{"compound": "cubic hafnium mononitride (HfN)", "space_group": "No. 225", "system": "at the lattice parameters of TiN", "method": "SevenNet-0 (machine-learned potential)", "remark": "without LO-TO splitting", "top zone-centre optical mode [1/cm]": 587}
{"compound": "TiV3O6", "space_group": "R3", "method": "PBEsol", "magnetic moment [μ_B/atom]": 0.12}